Simulation summary

- strontium copper arsenide SrCu2As2 [I4/mmm, No. 139], after r2SCAN structural relaxation: PBEsol Fermi velocity averaged over the Fermi surface 5.63 ×10⁵ m/s
- palladium antimonide Pd2Sb [Cmc2_1, No. 36], r2SCAN cell and atomic positions, with b > c > a: r²SCAN Fermi velocity averaged over the Fermi surface 5.60 ×10⁵ m/s
- intermetallic HgIn [R-3m, No. 166], after r2SCAN structural relaxation: LAK Fermi velocity averaged over the Fermi surface 14.5 ×10⁵ m/s
- intermetallic BaHg2Tl2 [P4_2/mnm, No. 136], after r2SCAN structural relaxation: r²SCAN Fermi velocity averaged over the Fermi surface 5.01 ×10⁵ m/s